Q: What does HSE06 give for InLaBaS<sub>4</sub> (space group P2<sub>1</sub>/m)?
A: The computed direct band gap is 2.68 eV and the computed energy gap including spin-orbit interaction is 2.48 eV.

Task: estimate the r²SCAN result for Ga<sub>3</sub>AgPt<sub>4</sub>La<sub>2</sub> (space group P-4m2).
Answer: CIELAB lightness 74, redness (a*) 7, b* coordinate in CIELAB colour space 7 and chroma C* 10

Q: What does r²SCAN+rVV10 give for IrCs<sub>2</sub>Br<sub>2</sub>F<sub>4</sub> (space group I4/mmm)?
A: The number of electrons in occupied 2p states per F atom is 5.6 and the centroid of the occupied F 2p PDOS (E<sub>VBM</sub> = 0) is -4.66 eV.

Task: estimate the r²SCAN result for MgTiIn2 (space group P4/mmm).
Answer: single-crystal elastic constant C11 131 GPa, single-crystal elastic constant C12 31.3 GPa, single-crystal elastic constant C13 49.7 GPa, single-crystal elastic constant C33 124 GPa, single-crystal elastic constant C44 59.1 GPa and single-crystal elastic constant C66 57.2 GPa

Task: estimate the r²SCAN+rVV10 shifted to the HSE06 gap result for CrPb<sub>3</sub>O<sub>6</sub> (space group Cmc2<sub>1</sub>).
Answer: refractive index n along [100] at λ = 589 nm 2.56, refractive index along the b axis at 589 nm 2.61 and refractive index along the c axis at 589 nm 2.84

Task: estimate the r²SCAN result for Ni<sub>5</sub>Fe<sub>2</sub> (space group C2/c).
Answer: average volume per atom 11 Å3/atom

Task: estimate the r²SCAN+U result for Np<sub>3</sub>Hg<sub>2</sub>CsCl<sub>12</sub> (space group C2/m).
Answer: E<sub>form</sub> -1.9 eV/atom

Task: estimate the r²SCAN+rVV10 result for Cr<sub>2</sub>ScTe<sub>4</sub> (space group C2/m).
Answer: average QTAIM atomic volume of Sc 11.7 Å^3, average QTAIM atomic volume of Cr 12.8 Å^3 and average QTAIM atomic volume of Te 36.6 Å^3